First-principles data

At the transition-state theory on r2SCAN+rVV10 level, MoCl5 adsorbed on a full inhibitor layer of (dimethylamino)trimethylsilane (bound by SiMe3(NMe2) → SiC5H14N* + ½ H2; 1.9 per nm²) on clean ruthenium (0001) surface (supercell area 1.57 nm², p_gas = 10 Pa) (remark: not checked against measurements; the inhibitors move aside, over an unknown barrier; with estimated vibrations) shows a base-10 logarithm of the equilibrium fractional coverage of the intact adsorbate at 400 °C, without reactions of 0.0. According to transition-state theory on ωB97M-V//r2SCAN+rVV10, (cyclopentadienyl)trimethoxohafnium adsorbed on a-SiO₂ with a surface OH coverage of 4.1 per nm² (supercell area 1.45 nm², p_gas = 10 Pa) (remark: not checked against measurements; one patch of a glass that a learned potential made; the slab has a lower form) has a base-10 logarithm of the equilibrium fractional coverage of the intact adsorbate at 250 °C, without reactions of -5.1. At the transition-state theory on optB88-vdW//r2SCAN+rVV10 level, HfCl4 adsorbed on a full inhibitor layer of (dimethylamino)trimethylsilane (bound by SiMe3(NMe2) → SiC5H14N* + ½ H2; 2.0 per nm²) on clean molybdenum (110) surface (supercell area 1.54 nm², p_gas = 10 Pa) (remark: not checked against measurements; it binds more strongly between the inhibitors; with estimated vibrations) shows a base-10 logarithm of the equilibrium fractional coverage of the intact adsorbate at 250 °C, without reactions of -8.1. According to transition-state theory on r2SCAN+rVV10, tetrakis(dimethylamido)hafnium adsorbed on a full inhibitor layer of iodoethane (bound by EtI → C2H4* + I* + ½ H2; 2.7 per nm²) on clean tungsten (110) surface (supercell area 1.48 nm², p_gas = 10 Pa) (remark: not checked against measurements; with estimated vibrations) has a base-10 logarithm of the equilibrium fractional coverage of the intact adsorbate at 250 °C, without reactions of -8.2. According to transition-state theory on r2SCAN+rVV10, MoCl5 adsorbed on bare amorphous Al2O3 (1.11 nm² cell, gas at 10 Pa) (remark: one patch of a glass that a learned potential made; the adsorbed molecule has a nearly broken bond) has a base-10 logarithm of the equilibrium fractional coverage of the intact adsorbate at 250 °C, without reactions of 0.0. According to transition-state theory on rev-vdW-DF2//r2SCAN+rVV10, TiCl4 adsorbed on a full inhibitor layer of acetic acid (bound by AcOH + NH2* → C2H3O2* + NH3; 4.3 per nm²), less one molecule per cell, on amorphous Si₃N₄, surface groups: 4.3 NH₂/nm² + 4.3 NH/nm² (supercell area 1.16 nm², p_gas = 10 Pa) (remark: not checked against measurements; one patch of a glass that a learned potential made; the slab has a lower form; with estimated vibrations) has a base-10 logarithm of the equilibrium fractional coverage of the intact adsorbate at 250 °C, without reactions of -1.9. According to transition-state theory on rev-vdW-DF2//r2SCAN+rVV10, H2O adsorbed on a full inhibitor layer of (dimethylamino)trimethylsilane (bound by SiMe3(NMe2) + H* → SiC3H9* + C2H7N; 2.8 per nm²) on Cu2O(100) with 5.6 bridging OH per nm² (a model of copper's native oxide) (1.43 nm² cell, gas at 10 Pa) (remark: r2SCAN+rVV10 missed its lab check on layers' densities and losses) has a base-10 logarithm of the equilibrium fractional coverage of the intact adsorbate at 250 °C, without reactions of -11.7. According to transition-state theory on r2SCAN+rVV10, tetrakis(tert-butoxo)hafnium adsorbed on a full inhibitor layer of acetic acid (bound by AcOH → C2H3O2* + ½ H2; 6.7 per nm²) on clean copper (111) surface (supercell area 1.48 nm², p_gas = 10 Pa) (remark: not checked against measurements; with estimated vibrations) has a base-10 logarithm of the equilibrium fractional coverage of the intact adsorbate at 250 °C, without reactions of -11.3. At the transition-state theory on rev-vdW-DF2//r2SCAN+rVV10 level, bis(tert-butylimido)bis(dimethylamido)molybdenum adsorbed on a full inhibitor layer of ethanol (bound by EtOH → C2H5O* + ½ H2; 6.7 per nm²) on clean (100) surface of TiN (supercell area 1.78 nm², p_gas = 10 Pa) (remark: not checked against measurements; with estimated vibrations) shows a base-10 logarithm of the equilibrium fractional coverage of the intact adsorbate at 250 °C, without reactions of -11.3. At the transition-state theory on ωB97M-V//r2SCAN+rVV10 level, 3-hexyne adsorbed on a-HfO₂ with a surface OH coverage of 6.7 per nm² (supercell area 1.19 nm², p_gas = 10 Pa) (remark: not checked against measurements; one patch of a glass that a learned potential made) shows a base-10 logarithm of the equilibrium fractional coverage of the intact adsorbate at 250 °C, without reactions of -3.6. According to transition-state theory on ωB97M-V//r2SCAN+rVV10, HfCl4 adsorbed on a full inhibitor layer of butylphosphonic acid (bound by BuPO3H2 + OH* → PC4H10O3* + H2O; 3.4 per nm²), less one molecule per cell, on amorphous TiO2 with 4.1 OH per nm² (1.46 nm² cell, gas at 10 Pa) (remark: not checked against measurements; a better pose may have been missed; one patch of a glass that a learned potential made; the reference layer relaxed to a lower form; with estimated vibrations) has a base-10 logarithm of the equilibrium fractional coverage of the intact adsorbate at 250 °C, without reactions of -0.1.